DFT results

According to DFT (PBEsol), tetragonal NbMo$_{4}$Cr (P4/mmm) (remark: without LO-TO splitting) has a highest zone-center phonon of 288 cm-1.
According to bond-order (force field), CdZn2Te3 (Cmc21) (remark: without LO-TO splitting) has a highest zone-center phonon of 240 cm-1.
At the MACE-MPA-0 (machine-learned potential) level, orthorhombic YNiAl$_{2}$ (Cmmm) (remark: without LO-TO splitting) shows a highest zone-center phonon of 379 cm-1.
According to PET-OMat-S (machine-learned potential), cubic Pd$_{2}$Si (Fm-3m) (remark: without LO-TO splitting) has a highest zone-center phonon of 307 cm-1.
At the MACE-MPA-0 (machine-learned potential) level, tetragonal LaRhSb$_{2}$ (P4/nmm) (remark: without LO-TO splitting) shows a highest zone-center phonon of 165 cm-1.
At the PET-OMat-S (machine-learned potential) level, tetragonal FeCoHfSi$_{2}$ (I-4m2) (remark: without LO-TO splitting) shows a highest zone-center phonon of 498 cm-1.
At the PET-MAD-S 1.6 (machine-learned potential) level, ThNa₂F₆ (No. 162) (remark: without LO-TO splitting) shows a highest zone-center phonon of 501 cm-1.
At the SevenNet-0 (machine-learned potential) level, MgYRh (Pnma) (remark: without LO-TO splitting) shows a highest zone-center phonon of 251 cm-1.
At the DFT (PBEsol) level, Ga2Al3N5 (C2/m) (remark: without LO-TO splitting) shows a highest zone-center phonon of 658 cm-1.
According to DFT (PBEsol), rhombohedral AgCu$_{8}$ (R-3) (remark: without LO-TO splitting) has a highest zone-center phonon of 236 cm-1.
According to PET-OMat-S (machine-learned potential), trigonal BaYZn$_{2}$Ge$_{2}$ (P-3m1) (remark: without LO-TO splitting) has a highest zone-center phonon of 228 cm-1.
At the PET-OMat-S (machine-learned potential) level, monoclinic CoPS (P2$_{1}$/c) (remark: without LO-TO splitting) shows a highest zone-center phonon of 446 cm-1.